Simulation summary

CdSnAsP (space group I2_12_12_1) by HSE06 hybrid DFT → theoretical band gap 0.8 eV